Crystal  Symmetry  System  Functional  Remark  net magnetic moment of the simulation cell (spin only) [Bohr magnetons]  max. atomic spin moment m$_s$ [Bohr magnetons]
zinc-blende carborundum  -  Cl substituting for C, 1 out of 27  r2SCAN+D3(BJ)  doubtful  0.407  0.005
Al4CO4  Cmc21  Pt substituting for Al (site 1 of 3), 1 in 24  PBEsol  -  1  0.211
Ba$_2$CaPd$_3$O$_6$  Fmmm  Cu substituting for Pd (site 2 of 2), 1 out of 6  PBEsol  -  1  0.514
Ca$_3$C$_3$Cl$_2$  Cmcm  B substituting for C (4-fold site), 8.33% B doping  r2SCAN  -  1  0.156
beta-moly disilicide  -  Gd substituting for Mo, 1 out of 9  HSE06  doubtful  6.75  6.885
LiCoSO$_4$F  P$\bar{1}$  Mn substituting for Co (site 1 of 2), 1 out of 4  PBEsol  -  14  4.271
Bi$_4$V$_2$O$_{11}$  P$\bar{1}$  Mg substituting for Bi (site 2 of 2), 1 out of 8  PBEsol  -  1  0.129
BaRhSbO6  P312  S substituting for O, 5.56% S  r2SCAN  -  6  0.991